First-principles data

Task: estimate the HSE06 (partly with r²SCAN force constants) + T-matrix and Boltzmann transport result for Li at an interstitial site in baddeleyite-type hafnium dioxide (defects of charge +1, no scattering by free electrons or holes, mean over crystal directions) (remark: the same calculation in r2SCAN missed its lab check on dopants that give free carriers; the defect's scattering is probably a little low; the host's anharmonic force constants fit less well than usual; rough, as an atom is too loosely held to be harmonic).
Answer: κ_lat(300 K) at a defect concentration of 1×10¹⁷ cm⁻³ 13.1 W/m-K, lattice component of the thermal conductivity at 300 K with 1 × 10¹⁸ defects per cm³ 13.0 W/m-K, κL at 300 K with 1 × 10¹⁹ defects/cm³ 12.9 W/m-K, κ_latt(300 K) at a defect concentration of 1×10²⁰ cm⁻³ 11.8 W/m-K and lattice thermal conductivity at 300 K for a defect concentration of 1 × 10²¹ cm⁻³ 8.06 W/m-K

Q: What does ωB97M-V/SMD//B3LYP-D4 give for the first intermediate in the aqueous cleavage of the B-O bond of B(OH)2-OSi(OH)3 (a cluster model of borosilicate glass) by H2O2 (keeping its O-O bond) (3 further explicit waters, etchant at 1 mol/L, associative path; at this point: adduct)?
A: The B-O WBO (bond to leaving group) is 0.79, the partial charge on the central B from IAO population analysis is 0.88 e and the leaving-oxygen IAO charge is -0.90 e.

Q: What does optB88-vdW//r²SCAN+rVV10 give for the reaction Cl* + BuSH → SBu* + HCl (BuSH = butanethiol) on 2×1-reconstructed Si(100) with both atoms of each dimer terminated by one Cl apiece (A = 1.18 nm² per cell) (remark: r2SCAN+rVV10 missed its lab check on barriers; the saddle covers only part of the step)?
A: The barrier height measured from the adsorbed state is 0.67 eV and the transition-state energy referenced to the reactants at infinite separation is 0.19 eV.

Q: What does transition-state theory on rev-vdW-DF2//r²SCAN+rVV10 give for the reaction AlHMe2 → C2H6Al* + H* (by C-H scission, on the surface's metal atoms; AlHMe2 = hydridodimethylaluminium) on bare (100) face of TiN (cell footprint 1.16 nm², gas pressure set to 10 Pa) (remark: this method missed its lab check on sticking probabilities)?
A: The Arrhenius activation energy of the reaction from the adsorbed state at 250 °C is 1.70 eV, the log10(k/s⁻¹) from the adsorbed state at 250 °C is -3.9, the log10 of the backward rate constant (s⁻¹) at 250 °C is 7.4 and the log10 of the reaction probability per surface collision at 250 °C is -2.7.

Q: What does RPBE//r²SCAN+rVV10 give for the etch step (*O)SiF3 + PF5(g) → *OPF4 + SiF4(g) (PF5 breaking the last Si-O back bond; once the site has reacted with 2 HF) on α-cristobalite SiO2(101) at a single-silanol coverage of 4.9 groups/nm² (simulation cell of 1.63 nm²) (remark: not checked against measurements)?
A: The adsorption energy ΔE_ads of the unreacted species (more negative = more strongly bound) is 0.22 eV, the ΣE(isolated products) − ΣE(isolated reactants) is -0.08 eV, the reaction energy from separated reactants to adsorbed products is 0.12 eV and the E_des of the gaseous product is -0.20 eV.

Q: What does r²SCAN with half a core hole give for an O atom (neighbours Ga at 1.81 Å (which has 5 O), Zn at 2.01 Å (4 O), In at 2.09 Å (6 O), In at 2.48 Å (6 O)) in amorphous mixed oxide of indium, gallium and zinc in the atomic proportions 3:1:2 (quenched sample no. 2, free of defects, convolved with a 1 eV broadening function, energies calibrated on the observed peak of ZnO) (remark: not checked against measurements; a learned potential made the glass)?
A: The O K-edge absorption intensity at the top of peak 1 of 4 (as a cross section) is 0.98 Mb, the cross section at the 2nd of 4 maxima in the O K-edge NEXAFS is 1.05 Mb, the O K-edge XANES peak cross-section (peak 3 of 4) is 0.74 Mb and the cross section at the 4th of 4 maxima in the O K-edge XANES is 0.56 Mb.

Q: What does DD-PBE0 on HSE06 geometries give for C substituting for O in ordered Hf0.5Zr0.5O2 (space group Pc, #7) (polar orthorhombic phase, Hf and Zr in alternate (001) planes, charge -1, spin 1/2, on the O site with 2 Hf and 2 Zr at a mean 2.19 Å, about C1 symmetry, nucleus: Hf with 6 O at 2.08 to 2.31 Å and 1 C at 2.23 Å, 2.23 Å from the atom with the most spin) (remark: this charge is never the stable one)?
A: The integrated spin magnetization in the atom's Voronoi volume is 0.041 electrons.

Q: What does DFT-r2SCAN give for As substituting for Si at the coincidence interface of B20 CoSi(001) with Ta-terminated WC-type TaN(0001) (1 solute per 1.54 nm², 8:21 surface unit cell match, twist angle 0°, TaN strain -0.5% and -1.5%) (remark: not checked against measurements; an idealized interface, with no sites tried inside the TaN; the host has moments that may be an artifact; the interface was relaxed in a higher electronic state; the conductor would break within itself first)?
A: The energy of segregation to the TaN free surface created by fracture, from a substitutional site in bulk CoSi (negative if exothermic) is -1.89 eV.

Task: estimate the DFT-r2SCAN result for Au substituting for Ga in gallium(III) phosphide (net magnetization 1 μB (q = -1), 0 μB (q = -2)).
Answer: ΔQ (-1/-2) 1.89 amu^½ Å and max. atomic displacement, -1/-2 0.07 angstrom

Task: estimate the r²SCAN+rVV10 result for a short-circuited capacitor of tetragonal P4mm BaTiO3(001) with Co-terminated CoAl(001) electrodes (single-domain TiO2-terminated slab, 17 cation layers thick, CsCl-type CoAl constrained to the slab's in-plane lattice, abrupt contacts, polarization directed away from the contact where layer numbering starts) (remark: not checked against measurements).
Answer: out-of-plane polar displacement of cations relative to anions in cation layer 1 0.09 angstrom, out-of-plane polar displacement of cations relative to anions in cation layer 2 0.08 angstrom, out-of-plane polar displacement of cations relative to anions in cation layer 3 0.12 angstrom, out-of-plane polar displacement of cations relative to anions in cation layer 4 0.10 angstrom, out-of-plane polar displacement of cations relative to anions in cation layer 5 0.12 angstrom and out-of-plane polar displacement of cations relative to anions in cation layer 6 0.10 angstrom

Q: What does rev-vdW-DF2 on r²SCAN+rVV10 geometries give for one Ga atom on a substrate-free 1T-SnS2 single layer with an isolated S vacancy in the upper atomic plane of S (remark: not checked against measurements; from below, a trap on the path costs more to leave)?
A: The out-of-plane diffusion barrier across the sheet from the top side, from the landing site is 1.21 eV and the Eb(bottom→top) through the sheet, referenced to the landing site is 1.45 eV.

Q: What does HSE06 on r²SCAN geometries give for an O atom (neighbours Zn at 1.92 Å (which has 4 O), Zn at 1.95 Å (4 O), Zn at 1.99 Å (4 O), Zn at 2.03 Å (4 O); 3.13 Å from the defect) at an O vacancy (charge +2; the missing O was bonded to 2 In and 2 Zn; nearest metals In at 2.2 Å, In at 2.4 Å, Zn at 2.7 Å, Zn at 2.9 Å and Zn at 3.1 Å) in amorphous InGaZnO4 (cooled at 270 K/ps) (remark: such values missed their lab check; a learned potential made the glass)?
A: The C_Q(¹⁷O) is 1.08 MHz and the EFG asymmetry parameter η is 0.50.